DFT results

Compound & Case & Theory & Remark & Result \\
\hline
gaseous Cr(acac)3⁻ & quintet, anion of: tris(acetylacetonato)chromium & ωB97X-D3(BJ) & a ground state's spin is unsure & zero-point vibrational energy (ZPVE) 9.182 eV \\
gaseous Ga(OEt) & name: ethoxogallium & ωB97X-D3(BJ) & - & zero-point vibrational energy (ZPVE) 1.898 eV \\
gaseous 1-C4H8 & name: 1-butene & ωB97X-D3(BJ) & - & zero-point vibrational energy (ZPVE) 2.980 eV \\
gaseous Mo(O)Me⁻ & triplet, anion of: methyloxomolybdenum & ωB97X-D3(BJ) & a ground state's spin is unsure & zero-point vibrational energy (ZPVE) 0.980 eV; smallest harmonic wavenumber 115 1/cm; highest normal-mode frequency (harmonic) 3103 1/cm \\
gaseous Ge(NH2)4⁺ & doublet, cation of: tetraaminogermane & ωB97X-D3(BJ) & - & zero-point vibrational energy (ZPVE) 2.783 eV \\
gaseous In(OiPr)3⁻ & doublet, anion of: triisopropoxoindium & ωB97X-D3(BJ) & - & zero-point vibrational energy (ZPVE) 7.972 eV \\
gaseous SnH2F2⁺ & doublet, cation of: difluorodihydridotin & ωB97X-D3(BJ) & - & zero-point vibrational energy (ZPVE) 0.354 eV; smallest harmonic wavenumber 170 1/cm; highest normal-mode frequency (harmonic) 2067 1/cm \\
gaseous BMe2(NHtBu) & name: (tert-butylamino)dimethylborane & ωB97X-D3(BJ) & - & zero-point vibrational energy (ZPVE) 5.955 eV \\
gaseous TeOBr⁻ & singlet, anion of: bromooxotellurium & ωB97X-D3(BJ) & a ground state's spin is unsure & zero-point vibrational energy (ZPVE) 0.071 eV \\
gaseous MgH⁺ & singlet, cation of: magnesium monohydride & ωB97X-D3(BJ) & - & zero-point vibrational energy (ZPVE) 0.110 eV; ω$_{harm}$ 1777 1/cm \\
gaseous SiCl3(NHMe)⁺ & doublet, cation of: trichloro(methylamino)silane & ωB97X-D3(BJ) & - & zero-point vibrational energy (ZPVE) 1.614 eV \\
gaseous AgI⁻ & doublet, anion of: silver monoiodide & ωB97X-D3(BJ) & - & zero-point vibrational energy (ZPVE) 0.009 eV; ω$_{harm}$ 147 1/cm \\
gaseous WH & name: tungsten monohydride & ωB97X-D3(BJ) & - & zero-point vibrational energy (ZPVE) 0.119 eV; ω$_{harm}$ 1917 1/cm \\
gaseous Ru(Me-amd)2(CO)⁻ & doublet, rearranged, anion of: carbonylbis(N,N'-dimethylacetamidinato)ruthenium & ωB97X-D3(BJ) & - & zero-point vibrational energy (ZPVE) 7.389 eV \\
gaseous AsF5⁺ & doublet, in loosely held pieces, cation of: arsenic pentafluoride & ωB97X-D3(BJ) & - & zero-point vibrational energy (ZPVE) 0.316 eV; smallest harmonic wavenumber 16 1/cm; highest normal-mode frequency (harmonic) 912 1/cm \\
gaseous In(EtCp)Me⁻ & singlet, rearranged, anion of: (ethylcyclopentadienyl)(methyl)indium & ωB97X-D3(BJ) & - & zero-point vibrational energy (ZPVE) 4.677 eV \\
gaseous Sb4 & name: tetraantimony & ωB97X-D3(BJ) & - & zero-point vibrational energy (ZPVE) 0.077 eV \\
gaseous PdCpF⁻ & doublet, anion of: (cyclopentadienyl)fluoropalladium & ωB97X-D3(BJ) & - & zero-point vibrational energy (ZPVE) 2.261 eV \\
gaseous FeH2(CO)⁺ & quartet, rearranged, cation of: carbonyldihydridoiron & ωB97X-D3(BJ) & - & zero-point vibrational energy (ZPVE) 0.587 eV; smallest harmonic wavenumber 20 1/cm; highest normal-mode frequency (harmonic) 3861 1/cm \\
gaseous Rh(acac)(CO) & name: (acetylacetonato)(carbonyl)rhodium & ωB97X-D3(BJ) & - & zero-point vibrational energy (ZPVE) 3.335 eV \\
gaseous AlF(OH)⁻ & singlet, anion of: fluoro(hydroxo)aluminium & ωB97X-D3(BJ) & - & zero-point vibrational energy (ZPVE) 0.405 eV \\
gaseous SnMe3F & name: fluorotrimethyltin & ωB97X-D3(BJ) & - & zero-point vibrational energy (ZPVE) 3.005 eV \\
gaseous CFBr2⁺ & singlet, cation of: dibromofluoromethyl radical & ωB97X-D3(BJ) & - & zero-point vibrational energy (ZPVE) 0.249 eV \\
gaseous AlMe(OMe)2⁺ & doublet, cation of: dimethoxo(methyl)aluminium & ωB97X-D3(BJ) & - & zero-point vibrational energy (ZPVE) 3.195 eV \\